## SrLa2SnO6 in R3, no. 146
r2SCAN results
computed maximum gap around the Fermi energy: 4.159 eV
computed E_LUMO − E_HOMO: 4.159 eV

## Ru2CuO6 in P42/mnm, no. 136
HSE06 results
average DOS within approximately ±0.4 eV of the Fermi level: 0.408 states/eV per atom

## BaMo6Te8 in R-3, no. 148, neutral Te-site vacancy (4-fold site), 30-site supercell
HSE12s results
remark: doubtful: the average over energy may be far from the value at the Fermi level itself, and can even change the other way
average DOS within approximately ±0.4 eV of the Fermi level: 0.282 states/eV per atom

## ZrAu2Ga in Fm-3m, no. 225, (110)-oriented surface, 4.6 Å thick
PBEsol+SOC results
work function Φ: 4.45 eV

## rock-salt NpAs, (001)-oriented surface, 8.6 Å thick
PBEsol results
surface energy γ: 1.07 J m-2

## CaZnGe in P63/mmc, no. 194, (11-20)-oriented surface, 8.5 Å thick
PBEsol results
surface energy γ: 1.14 J m-2

## NbTeI3 in P2/c, sheet, 2 layers
r2SCAN+D3(BJ) results
computed electronic band gap: 0.74 eV

## CsK2InF4 in Cm, no. 8
HSE06 results
volume per atom: 23.7 Å^3/atom

## Ge7Si4C in Cm, no. 8, neutral Si-on-Ge antisite defect (site 5 of 7), 36-site supercell
vdW-DF3-opt2 results
average DOS within approximately ±0.4 eV of the Fermi level: 0.082 states/eV per atom

## Sc6Ga2O in Fm-3m, no. 225, neutral N interstitial, vs. pure elements, 36 atoms/cell
PBEsol results
energy of formation: -5.19 eV

## LaRuNiAs2 in P4/nmm, no. 129, (100)-oriented surface, 8.5 Å thick
r2SCAN results
computed electronic band gap: 0.00 eV

## ZrCoPt2, (100) slab, ~8 Å thick ({110} of the parent tetragonal lattice)
PBEsol results
computed electronic band gap: 0.00 eV

## BaSnSO2 in P4/mmm
PBEsol results
volume per atom: 17.7 Å^3/atom

## MnFePt4Ga2 in P4/mmm, no. 123, Os on the Fe site, substitution level 1/4
r2SCAN results
remark: doubtful
average DOS within approximately ±0.4 eV of the Fermi level: 0.388 states/eV per atom
total magnetization of the cell: 30.19 μ_B

## TiNb2Mo3 in Cmm2, (010) surface, 11.3 Å film
HSE03 results
average DOS within approximately ±0.2 eV of the Fermi level: 0.985 states/eV per atom

## Pt in Fm-3m, no. 225, (111)-oriented surface, 9.0 Å thick
HSE06 results
remark: doubtful: it includes the strain energy of another functional's geometry
surface energy γ: 1.58 J m-2
experiment: Pt (Fm-3m): mean surface energy = 2.28 J/m² (at the melting point)